Simulation summary

formula  symmetry  theory  mean density of states in a window of roughly ±0.4 eV centred on EF [states/eV per atom]
CSi13  R3m  rVV10  0.051